{"compound": "trigonal ordered In0.5Ga0.5S0.75Se0.25", "space_group": "P3m1", "method": "HSE06@PBE", "theoretical band gap E_g [eV]": 1.59}
{"compound": "Hf3Si3N8", "space_group": "P-6", "method": "MACE-MPA-0 (machine-learned potential)", "elastic stiffness coefficient c44 [GPa]": 23.83, "polycrystalline Poisson's ratio ν (Hill average)": 0.436}
{"compound": "monoclinic ordered PtPdGe0.5Si1.5", "space_group": "Pm", "system": "at 20 GPa", "method": "PBEsol", "average DOS within approximately ±0.2 eV of the Fermi level [states/eV per atom]": 0.221}
{"compound": "hexagonal Pd3Ti3GeSi2", "space_group": "P-62m", "method": "PBEsol", "average DOS within approximately ±0.2 eV of the Fermi level [states/eV per atom]": 0.529}